DFT results

When a free-standing (111) slab of monoclinic (P21/c) ZrO₂ with 6 cation layers (bare) is calculated with one-shot HSE06 on r²SCAN+rVV10 orbitals and geometries (remark: not checked against measurements; the k-mesh can miss a band edge), the ionisation energy (mean of both faces) is 7.86 eV, the electron affinity (mean of both faces) is 2.52 eV and the calculated band gap (counting any surface states) is 5.3 eV.
When an O atom (bonded to 4 In; 2.92 Å from the defect) at an O vacancy holding one H (charge -1; as H on metal; the missing O was bonded to 2 In, 1 Ga and 1 Zn; nearest metals Ga at 2.0 Å, In at 2.2 Å, In at 2.2 Å, Zn at 2.3 Å and In at 3.4 Å) in amorphous indium gallium zinc oxide with an atomic ratio of In:Ga:Zn = 5:1:3 is calculated with r2SCAN (remark: not checked against measurements; a learned potential made the glass; it may ionize in a larger cell; metals trap two of the electrons, and in HSE06 such forms are almost never as stable as charge +1; without the cell's charged background, about 0.2 eV higher per unit of positive charge; with the core hole its sign may differ), the initial-state O 1s binding-energy shift (relative to its element's mean in the defect-free film) is -0.28 eV and the initial-state O 1s binding-energy shift (relative to the same atom without the defect) is -0.05 eV.
When the gas-phase dissociative electron attachment e⁻ + Hf(NEt2)3 → Hf(NEt2)2 + NEt2⁻ is calculated with ωB97M-V//ωB97X-D3(BJ) (remark: not checked against measurements), the thermochemical threshold energy at 0 K is 3.17 eV.
When (Mg, O)-codoped AlN in the layered hexagonal structure (buckling fixed at zero, 8.33% cation and 8.33% anion substitution, respectively) (stress-free, one quasi-random Al44Mg4N44O4 cell) is calculated with r²SCAN+rVV10 (remark: not checked against measurements), the lattice constant a is 3.303 Å and the lattice constant c is 4.151 Å.
We ran CCSD(T)//PBE0-D3(BJ) on the gas-phase reaction InMe2(iBu) → InHMe2 + Me2C=CH2 (remark: not checked against measurements) and found that its activation enthalpy at 298 K (one step) is 133.1 kJ/mol.
When the Ruddlesden-Popper phase Sr₃Ti₂O₇ ((001) film at -3% biaxial strain, space group Ccce, the ideal Ruddlesden-Popper cell's axes a ≤ b, single domain at 0 K and fixed strain) is calculated with LDA (remark: the same calculation in r2SCAN+rVV10 missed its lab check), the mean static permittivity is 47.8, the static permittivity normal to the film is 35.0, the static permittivity along a is 54.2, the static permittivity along b is 54.2 and the static permittivity along c is 35.0.
When LuSi (lutetium monosilicide) (space group Cmcm) is calculated with LAK (remark: not checked against measurements), the product ρλ of resistivity and mean free path (constant mean free path, along a) is 45.6 ×10⁻¹⁶ Ω m², the product ρλ of resistivity and mean free path (constant mean free path, along b) is 31.4 ×10⁻¹⁶ Ω m², the product ρλ of resistivity and mean free path (constant mean free path, along c) is 7.47 ×10⁻¹⁶ Ω m² and the product ρλ of resistivity and mean free path (constant mean free path, averaged over directions) is 16.0 ×10⁻¹⁶ Ω m².
When a vacancy (V_C) in C (carbon) (space group Fd-3m) (charge -1, spin 3/2, about Td symmetry, nucleus: C with 4 C at 1.54 to 1.55 Å, 2.44 Å from the atom with the most spin, mean of 12 alike) is calculated with HSE06, the isotropic ¹³C hyperfine coupling a is 10.6 MHz, the axial ¹³C hyperfine coupling b (A∥ = a + 2b) is 1.44 MHz, the net spin on the atom (in its Voronoi cell) is 0.032 electrons, the net s spin on the atom (in its PAW sphere) is 0.005 electrons and the net p spin on the atom (in its PAW sphere) is 0.020 electrons.
We ran DD-r²SCAN on an interstitial boron atom (Bᵢ) in monoclinic hafnium oxide (space group P2₁/c) (net spin 0 μB at charge -1 and 1 μB at charge -2) (remark: a lower electronic state was found; one charge is never the lowest (negative U); from an extrapolated curve; such barriers missed their lab check, and real ones can be far lower) and found that its classical capture barrier from the configuration-coordinate curves (electron capture at charge -1) is 0.04 eV and its Marcus capture barrier (electron capture at charge -1) is 0.04 eV.
We ran HSE06 on a Ge dangling bond back-bonded to three Ge atoms near the GeO₂/Ge(001) interface (1.5 Å into the Ge from interface 2, total charge 0, reaction: Ge• + H2 → Ge-H + H) (remark: one path at one site in one model; the released atom ends up bonded, not free; not checked against measurements) and found that its reverse barrier is 0.12 eV.
We ran PBE0-D3(BJ)//ωB97X-D3(BJ) on the gas-phase dissociative ionization e⁻ + (SiMeCl2)2 → CH3SiCl2SiCl2CH2 + H⁺ + 2 e⁻ (parent molecule: 1,1,2,2-tetrachloro-1,2-dimethyldisilane) (remark: not checked against measurements) and found that its thermochemical threshold energy at 0 K is 17.85 eV.
We ran ωB97M-V//ωB97X-D3(BJ) on gaseous WCpH (name: (cyclopentadienyl)hydridotungsten) and found that its electronic energy of the quintet relative to the triplet is 0.25 eV.
We ran rev-vdW-DF2 on subsurface interstitial S under the Si-terminated CoSi2(111) surface (2.0 S atoms/nm², most stable site up to 2.58 Å deep) (remark: metastable, as a structure with a displaced host atom lies over 1 eV lower) and found that its vibrational frequency of S in the fixed host (lowest of three modes) is 310 cm⁻¹, its vibrational frequency of S in the fixed host (middle of three modes) is 320 cm⁻¹ and its vibrational frequency of S in the fixed host (highest of three modes) is 357 cm⁻¹.
When the reaction Mo(PhEt)2 → Mo(PhEt)* + PhEt (Mo(PhEt)2 = bis(ethylbenzene)molybdenum) at a full inhibitor layer of butanal (bound by butanal → C4H8O*; 0.9 per nm²) on amorphous Si₃N₄ surface with 4.3 NH₂ nm⁻² and 4.3 NH nm⁻² (1.16 nm² cell) is calculated with HSE06-D3(BJ)//r²SCAN+rVV10 (remark: not checked against measurements; crowded by its periodic images; from a constrained structure, not a true saddle; its edge-sharing tetrahedra may be unusually reactive; one patch of a glass that a learned potential made; the slab has a lower form), the activation barrier (from the adsorbed state) is 1.63 eV.
We ran optB88-vdW//rev-vdW-DF2 on CHCHCHCHCHCHCHC(ads) → CHCHCHCH(ads) + CHCHCHC(ads) on Al-terminated theta-CuAl₂(001) (remark: not checked against measurements) and found that its reaction energy (each species adsorbed separately) is 0.56 eV.
When tetragonal (P42/nmc) Hf0.5Zr0.5O2 with Gd on 12.5% of the cation sites and Ta on 12.5% of the cation sites (stress-free, one quasi-random Hf12Zr12Gd4Ta4O64 cell) is calculated with r²SCAN+rVV10, the effective coordination number of Gd is 7.8, the mean bond length of Gd is 2.343 Å, the effective coordination number of Hf is 6.8, the mean bond length of Hf is 2.148 Å, the effective coordination number of Zr is 6.6 and the mean bond length of Zr is 2.149 Å.